Computed values

compound, space group, system, method, result
C₄MoSi₂Ta, "P3m1, No. 156", -, DFT-LDA, electronic density of states near the Fermi level (within about 0.2 eV) 0.447 states/eV per atom
La4Ag3Au, P4/mmm, -, r2SCAN meta-GGA, electronic density of states near the Fermi level (within about 0.2 eV) 0.886 states/eV per atom
Al₂V₃Mo₂ intermetallic, "R3̄m, No. 166", -, HSE12s, electronic density of states near the Fermi level (within about 0.2 eV) 0.522 states/eV per atom
Ba4AsS3, Pm-3m, "+3.6% biaxial strain in the (111) plane, other dimensions held", r2SCAN meta-GGA, electronic density of states near the Fermi level (within about 0.2 eV) 0.597 states/eV per atom; average in-plane stress (tensile positive) 2.877 GPa
Ti₄AgAl₅ intermetallic, "P4/mmm, No. 123", +1.6% [001] uniaxial strain, LDA+SOC, electronic density of states near the Fermi level (within about 0.2 eV) 0.768 states/eV per atom
IrO₃ (iridium oxide), "R3̄c, No. 167", -, MS0, electronic density of states near the Fermi level (within about 0.2 eV) 0.434 states/eV per atom
NaMg₂Zn₂Bi₃ intermetallic, "R3̄m, No. 166", -, DFT (PBEsol), electronic density of states near the Fermi level (within about 0.2 eV) 0.056 states/eV per atom
Ni₂In₃ intermetallic, "P3̄m1, No. 164", -, DFT (PBEsol), electronic density of states near the Fermi level (within about 0.2 eV) 0.334 states/eV per atom